First-principles data

Formula  Symmetry  System  Theory  Remark  Result
Ba2ZrNbO6  #225  -  MACE-MPA-0 (machine-learned potential)  without LO-TO splitting  highest optical phonon frequency at Γ 642 cm-1
CoAgCuAl  #119  +2% biaxial strain in the (001) plane  EAM (force field)  -  ΔE vs. the undeformed cell 3.755 meV/atom; mean in-plane stress (negative in compression) 1.994 GPa
NaBa4Sb3O  #140  -  DFT (PBEsol)  without LO-TO splitting  highest optical phonon frequency at Γ 302 cm-1
ZnSiH6  Imma  -  DFT (PBEsol)  doubtful: it includes the strain energy of another functional's geometry  E_form 0.10 eV/atom
B2NP  #115  -  DFT (PBEsol)  doubtful: the gap is so narrow that the bands may be inverted  directionally averaged hole effective mass (harmonic mean) 0.243 mₑ
lanthanum yttrium oxide  #156  at 10 GPa  DFT (PBE)  -  average electronic part of the relative permittivity 4.739
Pb2HfZrO6  I4mm  at 5 GPa  r2SCAN meta-GGA  -  lattice parameter a 5.780 angstrom; unit-cell edge length c 8.379 angstrom; crystallographic density Dx 9.255 g/cc; mean nearest-neighbour distance 2.122 angstrom; average distance from the Zr site to its 6 nearest neighbors 2.083 angstrom
Pb2TeS  #123  -  DFT (PBE)  -  average volume per atom 31.5 A^3/atom
CdZnMn4O8  F222  -  DFT (PBEsol)  -  maximum first-shell bond length around oxygen 2.203 angstrom
orthorhombic Ag3Sn  -  +1.6% uniaxial strain along [001], other dimensions held  r²SCAN+rVV10  -  mean density of states in a window of roughly ±0.2 eV centred on EF 0.290 states/eV per atom
BaSrZr2O6  #123  -  SevenNet-l3i5 (machine-learned potential)  -  GH 85.84 GPa; Young's modulus (Voigt–Reuss–Hill average) 216.5 GPa; single-crystal elastic constant C11 301.2 GPa; single-crystal elastic constant C12 76.91 GPa; single-crystal elastic constant C13 75.06 GPa; single-crystal elastic constant C33 301.5 GPa
Ag6GaBi  #25  -1.5% biaxial strain in the (001) plane  DFT (PBEsol)  doubtful  ΔE vs. the undeformed cell 3.012 meV/atom